{"formula": "Si: silicon with 3 C and 2 N added, structure 5aee42", "xc": "PBEsol", "energy from the start [eV]": -0.59}